First-principles data

compound & case & functional & remark & E$_{FS}$ − E$_{IS}$ [eV] \\
\hline
Ge dangling bond with two Ge and one Si back-bond near the SiO$_{2}$/Si$_{0.25}$Ge$_{0.75}$(001) interface, the Si$_{0.25}$Ge$_{0.75}$ relaxed & 0.5 Å into the Si0.25Ge0.75 from interface 2, total charge 0, reaction: Ge• + HCl → Ge-Cl + H & RPBE & one path at one site in one model; the released atom ends up bonded, not free; the reactants have a lower arrangement; not checked against measurements & -0.89 \\
SiO$_{2}$ on strained Si$_{0.75}$Ge$_{0.25}$(110), lattice-matched in-plane to Si & Si dangling bond (backed by three Si, a centre of the Pb family) near the interface, 0.7 Å into the Si0.75Ge0.25 from interface 2, total charge 0, reaction: Si-H + H2O → Si-OH + H2 & HSE & one path at one site in one model; the bonds that change differ from those named; the reactants have a lower arrangement; the products have a lower arrangement; not checked against measurements & 0.25 \\
regular Si–O bond in the interfacial region of HfO$_{2}$ on Si(001) & 0.4 Å into the Si from interface 1, the upper (001) face of Si against HfO2, total charge 0, reaction: among the atoms of Si-O + HF, a step that breaks Si-O, Hf-O, O-Hf, O-H, Hf-F, Hf-O, O-Hf, Hf-O and Hf-F and forms Si-F, O-H, O-Hf, O-Hf, Hf-O, Hf-O and O-Hf & HSE & one path at one site in one model; may include a change elsewhere in the stack; not checked against measurements & 2.31 \\
silicon dangling bond with two O back-bonds and one Si back-bond near the SiO$_{2}$/Si(110) interface & 1.4 Å into the amorphous SiO2 from interface 1, total charge 0, reaction: among the atoms of Si• + H2S, a step that breaks S-H and forms Si-H & HSE & one path at one site in one model; the reactants have a lower arrangement; the products have a lower arrangement; not checked against measurements & -0.13 \\